{"formula": "bare, unpassivated (110) RuAl", "case": "surface Ru atom (bonded to H, 6 Al and 4 Ru, and to C of the adsorbate; 0.1 Å above the adsorbate-free surface's top heavy atom) beside intact adsorbed pyridine, adsorbate coverage of 1.00 per nm²", "xc": "r2SCAN ΔSCF on r2SCAN+rVV10 geometries", "remark": "its lab check passed, but had no case like this", "Ru 3d5/2 core-level shift with respect to the substrate line [eV]": 0.11, "Ru 3d5/2 initial-state shift vs. the substrate line [eV]": 0.16, "relaxation contribution to the Ru 3d5/2 chemical shift with respect to the substrate peak [eV]": -0.05}